Simulation summary

Mn2GeSe4 olivine; DFT (r2SCAN); magnetic moment per atom 0.00 μ_B/atom